trigonal NbBi2Te3 in P-3m1, no. 164; PBEsol; atomic volume 28.2 Å³/atom